crystal & symmetry & system & theory & remark & specific surface energy [J m⁻²] \\
\hline
HfTiNb4O8N4 & P21 & (311) surface & r2SCAN meta-GGA & - & 1.36 \\
MgNiMnF$_6$ & Pna2$_1$ & (0 1 1) surface plane & r²SCAN+U & - & 0.78 \\
Dy$_2$YPbB & P4/mmm & (0 0 1) surface plane & r2SCAN meta-GGA & - & 1.13 \\
chalcopyrite LiGaTe$_2$ & I$\bar{4}$2d & (1 0 1) surface plane & r²SCAN+rVV10 & - & 0.47 \\
Ga$_4$Al$_2$Sb$_5$As & P3m1 & (11$\bar{2}$1) surface plane & r²SCAN+rVV10 & - & 0.70 \\
Pb$_2$TiO$_4$ & P4$_2$/mbc & (2 2 1) surface plane & r2SCAN meta-GGA & perhaps lowered by a distortion & 0.50 \\
Sr$_2$PbTiO$_6$ & P2$_1$/c & (0 0 1) surface plane & r2SCAN meta-GGA & - & 0.95 \\
SrGd$_2$O$_4$ & Pnma & (1 0 0) surface plane & r2SCAN meta-GGA & - & 1.07 \\
beta-PdZn & P4/mmm & (1 1 0) surface plane & r2SCAN meta-GGA & - & 1.50 \\
Gd$_2$YH$_3$O$_3$ & Imm2 & (0 3 1) surface plane & r2SCAN meta-GGA & may be polar & 1.13 \\
KTlTe & Pnma & (2 1 0) surface plane & r²SCAN+rVV10 & perhaps lowered by a distortion & 0.28 \\
AgHg$_3$ & P$\bar{6}$m2 & (10$\bar{1}$2) surface plane & r2SCAN meta-GGA & perhaps lowered by a distortion & 0.31 \\
Na$_2$BiSbSe$_4$ & C2 & (2 2 1) surface plane & r2SCAN meta-GGA & - & 0.25 \\
MgNiZn2Ge & P4/nmm & (001) surface, no spin & DFT (PBEsol) & - & 0.64 \\
Co$_4$Be$_3$Si & Im$\bar{3}$m & (2 1 1) surface plane, no spin & r2SCAN meta-GGA & - & 3.34 \\
Mg2Ni4Cr3Mo3O24 & Amm2 & (010) surface & r2SCAN meta-GGA & - & 0.90 \\
Cs$_2$Au$_3$ & Immm & (1 0 5) surface plane & r²SCAN+rVV10 & - & 0.38 \\
In2Al3BiSb4 & R3m & (11-23) surface & r²SCAN+rVV10 & - & 0.65 \\
ε-Bi$_2$O$_3$ & - & (1 2 0) surface plane & r²SCAN+rVV10 & - & 0.50 \\
CeV$_4$O$_{12}$ & Pbcn & (1 0 1) surface plane & r2SCAN meta-GGA & - & 0.32 \\
BaSr$_3$In$_6$Ga$_2$Ge$_{15}$ & R3 & (0001) surface plane & r2SCAN meta-GGA & may be polar & 0.76 \\
Ag$_2$InAlTe$_4$ & Pc & (0 1 0) surface plane & r2SCAN meta-GGA & - & 0.26 \\
Ta$_2$W$_3$Si$_{10}$ & C2/m & (1 1 4) surface plane & r2SCAN meta-GGA & - & 2.38 \\
Mg2Hf2PdCdB6 & P3m1 & (0001) surface & r2SCAN meta-GGA & - & 0.83 \\